First-principles data

Task: estimate the r2SCAN+rVV10 result for HfCoGe2 (P4/nmm) (+1.5% biaxial strain in the (110) plane).
Answer: density of states within about 0.2 eV of the Fermi level 0.428 states/eV per atom, energy relative to the unstrained cell 6.689 meV/atom and mean in-plane stress, positive in tension 4.500 GPa

Q: What does DFT-PBEsol give for AlIrRuTa (Pmmm)?
A: The density of states within about 0.2 eV of the Fermi level is 0.473 states/eV per atom, the mean Fermi velocity is 4.941 10⁵ m/s, the shear modulus (Hill average) is 103.8 GPa, the Young's modulus (Hill average) is 275.0 GPa, the Poisson's ratio (Hill average) is 0.325 and the longitudinal speed of sound in a polycrystal is 5.309 km/s.

Q: What does DFT (LDA) give for Al$_3$Pt (R$\bar{3}$m)?
A: The density of states within about 0.2 eV of the Fermi level is 0.299 states/eV per atom and the mean Fermi velocity is 7.025 10⁵ m/s.

Task: estimate the rMS-RPBEl result for YAu (Cmcm).
Answer: density of states within about 0.2 eV of the Fermi level 0.716 states/eV per atom and mean Fermi velocity 3.887 10⁵ m/s

Task: estimate the WC result for AsGa$_4$N$_2$P (Pm).
Answer: density of states within about 0.2 eV of the Fermi level 0.108 states/eV per atom

Q: What does DFT-PBEsol give for AgCa$_2$P$_2$Pd (P$\bar{6}$m2) (at the lattice parameters of Ca$_2$PdCuP$_2$)?
A: The density of states within about 0.2 eV of the Fermi level is 0.174 states/eV per atom, the Drude plasma energy (mean over directions) is 4.209 eV, the Drude plasma energy (in the basal plane) is 5.152 eV, the Drude plasma energy (along c) is 0.219 eV, the resistivity times mean free path, ρλ (mean over directions) is 24.32 10⁻¹⁶ Ω m² and the resistivity times mean free path, ρλ (in the basal plane) is 16.23 10⁻¹⁶ Ω m².

Q: What does GW (G0W0 from PBE) give for LiAl2 (Fm-3m)?
A: The density of states within about 0.2 eV of the Fermi level is 0.365 states/eV per atom and the mean Fermi velocity is 11.32 10⁵ m/s.

Task: estimate the OFR2 result for NbRuTa$_2$ (P4/mmm) (under biaxial strain of -2.25% in the (100) plane, other dimensions fixed).
Answer: density of states within about 0.2 eV of the Fermi level 0.489 states/eV per atom, mean Fermi velocity 5.727 10⁵ m/s, energy relative to the unstrained cell 29.99 meV/atom and mean in-plane stress, positive in tension -13.23 GPa

Task: estimate the DFT-HSE06 result for AlMgZn (Cmcm).
Answer: density of states within about 0.2 eV of the Fermi level 0.293 states/eV per atom

Q: What does DFT-HSE06 give for CGe$_2$Sn (R3m)?
A: The density of states within about 0.2 eV of the Fermi level is 0.021 states/eV per atom.

Q: What does DFT-r2SCAN give for AlB2-type magnesium diboride (P6/mmm) ([11$\bar{2}$0] axis strained uniaxially by +1.5%)?
A: The density of states within about 0.2 eV of the Fermi level is 0.221 states/eV per atom, the mean Fermi velocity is 8.660 10⁵ m/s, the energy relative to the unstrained cell is 3.034 meV/atom and the uniaxial stress, positive in tension is 6.565 GPa.

Q: What does DFT (LDA) give for Ir5LiAl4 (P4/mmm)?
A: The density of states within about 0.2 eV of the Fermi level is 0.289 states/eV per atom.

Q: What does DFT (LDA) give for WVC2 (Amm2)?
A: The density of states within about 0.2 eV of the Fermi level is 0.730 states/eV per atom.

Task: estimate the DFT-PBEsol result for BaPt3 (R-3m) (-4.5% uniaxial strain along [11-20], other dimensions held).
Answer: density of states within about 0.2 eV of the Fermi level 0.572 states/eV per atom, mean Fermi velocity 5.187 10⁵ m/s, energy relative to the unstrained cell 41.90 meV/atom and uniaxial stress, positive in tension -12.50 GPa

Task: estimate the optB86b-vdW result for AuBaSn$_3$ (I4mm).
Answer: density of states within about 0.2 eV of the Fermi level 0.292 states/eV per atom

Task: estimate the DFT-r2SCAN result for In$_2$Nb$_2$NiPdZn$_2$ (P$\bar{4}$m2).
Answer: density of states within about 0.2 eV of the Fermi level 0.778 states/eV per atom

Q: What does rev-vdW-DF2 give for Hf$_3$P$_4$Ti (P3m1)?
A: The density of states within about 0.2 eV of the Fermi level is 0.288 states/eV per atom.

Q: What does BEEF-vdW give for Au2Br3Cl (Pm) (at 8 GPa)?
A: The density of states within about 0.2 eV of the Fermi level is 0.526 states/eV per atom.

Task: estimate the DFT-r2SCAN result for TiMoCu (P4/nmm).
Answer: density of states within about 0.2 eV of the Fermi level 0.482 states/eV per atom, Drude plasma energy (mean over directions) 4.604 eV, Drude plasma energy (in the basal plane) 4.930 eV, Drude plasma energy (along c) 3.872 eV, resistivity times mean free path, ρλ (mean over directions) 11.64 10⁻¹⁶ Ω m² and resistivity times mean free path, ρλ (in the basal plane) 10.25 10⁻¹⁶ Ω m²

Q: What does DFT-r2SCAN give for BaF$_2$Mg (R$\bar{3}$m)?
A: The density of states within about 0.2 eV of the Fermi level is 0.100 states/eV per atom.

Q: What does vdW-DF-cx give for CuSn$_2$ (Fm$\bar{3}$m) (at the lattice parameters of IrSn$_2$) (remark: doubtful)?
A: The density of states within about 0.2 eV of the Fermi level is 0.495 states/eV per atom and the mean Fermi velocity is 10.82 10⁵ m/s.

Task: estimate the N12-SX result for Hf2SiAs3 (P-4m2).
Answer: density of states within about 0.2 eV of the Fermi level 0.191 states/eV per atom

Q: What does optB88-vdW give for CLaSc (Pmmn)?
A: The density of states within about 0.2 eV of the Fermi level is 1.042 states/eV per atom.

Q: What does vdW-DF-cx give for Ag$_2$MgZn (Fm$\bar{3}$m)?
A: The density of states within about 0.2 eV of the Fermi level is 0.255 states/eV per atom and the mean Fermi velocity is 13.68 10⁵ m/s.

Q: What does HSEsol give for AgAuBaGeSn (C2)?
A: The density of states within about 0.2 eV of the Fermi level is 0.293 states/eV per atom.

Q: What does GFN1-xTB (tight binding) give for PtS$_2$Se$_2$Ti (P$\bar{3}$m1) (pressure: 3 GPa) (remark: doubtful: it relaxed to a cell whose proportions differ from the given one's by over 8%)?
A: The density of states within about 0.2 eV of the Fermi level is 1.198 states/eV per atom.

Task: estimate the DFT (LDA) result for As$_2$BaCu$_4$ (Cmmm).
Answer: density of states within about 0.2 eV of the Fermi level 0.379 states/eV per atom

Task: estimate the TPSS result for AlInS$_2$ (C2/m).
Answer: density of states within about 0.2 eV of the Fermi level 0.056 states/eV per atom

Experiment gives unstrained Fe3Ga (Fm-3m) an ordered moment of 1.5 μB (for Fe, 298 K, site A).
Task: estimate the LDA (VWN) result for Fe$_3$Ga (Immm) ([010] axis strained uniaxially by +2%).
Answer: density of states within about 0.2 eV of the Fermi level 0.804 states/eV per atom, mean Fermi velocity 2.909 10⁵ m/s, spin polarisation near the Fermi level -26.13 % and largest spin moment on one atom 2.281 μB

Task: estimate the DFT-r2SCAN result for STi$_2$ (P6$_3$/mmc).
Answer: density of states within about 0.2 eV of the Fermi level 0.656 states/eV per atom

Task: estimate the DFT-HSE06 result for B$_2$LaMo$_2$N$_2$Y (P4mm).
Answer: density of states within about 0.2 eV of the Fermi level 0.160 states/eV per atom

Task: estimate the HSEsol+SOC result for AuCuSr$_2$ (Amm2).
Answer: density of states within about 0.2 eV of the Fermi level 0.464 states/eV per atom and mean Fermi velocity 5.601 10⁵ m/s